DFT results

the reaction Ir(EtCp)(cod)* → Ir(cod)* + (EtCp)* on Ir(111) precovered with 3.7 CO per nm², 1.61 nm² cell, cod: 1,5-cyclooctadiene; RPBE//rev-vdW-DF2 (remark: the barrier may be too high, as the path starts above the reactants' lowest state; DFT didn't follow the whole path; the reactant is unbound in this method, so this means little); transition-state energy relative to the adsorbed reactant 1.55 eV
NH3* → NH2* + H* on Mo(110) precovered with 1.8 CH2CHCHCH2/nm², lateral cell area: 1.12 nm²; RPBE//rev-vdW-DF2 (remark: the layer has a lower arrangement that the search missed); transition-state energy relative to the adsorbed reactant 0.84 eV; E_a,rev (from separately adsorbed products) 1.72 eV; change in apparent activation energy relative to the clean surface, both measured from the gas phase 0.18 eV
the reaction Rh(C2H4)2(acac)* → Rh(CH3C(O)CHC(CH2)O)(C2H4)2* + H* on Rh(111) precovered with 7.6 CO per nm², 1.57 nm² cell, acac: acetylacetonate; RPBE//rev-vdW-DF2 (remark: the reactant is unbound in this method, so this means little); transition-state energy relative to the adsorbed reactant 0.69 eV
reaction Ru(cymene)(tmm)* → Ru(cyclo[C(C(CH3)2)CHCHC(CH3)CHCH])(tmm)* + H* on Ru(0001) precovered with 1.9 tmm per nm², 1.59 nm² cell, cymene: p-cymene, tmm: trimethylenemethane; RPBE//rev-vdW-DF2 (remark: the barrier may be too high, as the path starts above the reactants' lowest state; the reactant is unbound in this method, so this means little); transition-state energy relative to the adsorbed reactant 3.11 eV